Simulation summary

| crystal | functional | remark | common logarithm of an upper bound on the high-pressure-limit rate constant in s⁻¹ at 200 °C | common logarithm of an upper bound on the high-pressure-limit rate constant in s⁻¹ at 300 °C | common logarithm of an upper bound on the high-pressure-limit rate constant in s⁻¹ at 400 °C |
|---|---|---|---|---|---|
| the gas-phase reaction Mg(nPr)Cl → MgCl + nPr | a collision-limit estimate on PBE0-D3(BJ) | not checked against measurements | -6.9 | -2.5 | 0.5 |
| gas-phase reaction Bi(OH)2 → Bi(OH) + OH | a collision-limit estimate on CCSD(T)//PBE0-D3(BJ) | not checked against measurements | -11.6 | -6.7 | -3.2 |